DFT results

[hybrid DFT (HSE06)] FePdSb4 (space group P21/c), (001) surface, 6.4 Å film (remark: doubtful): WF = 4.54 eV
[HISS] CoAg3Zn4 (space group P4/mmm), (110) surface, 10.1 Å film: WF = 4.42 eV
[hybrid DFT (HSE06)] AgAuCl4 (silver tetrachloroaurate), Pb at the Ag position in a sheet, 1 in 6: WF = 5.82 eV
[DFT-PBEsol] Ca2PdAl3(10-10) surface (space group P6_3/mmc, hexagonal), 9.7 Å film: WF = 3.06 eV